Computed values

gaseous LaCl3(py)⁺, doublet, cation of: trichloro(pyridine)lanthanum | ωB97X-D3(BJ) | widest angle at lanthanum between La–Cl and La–N bonds: 116 deg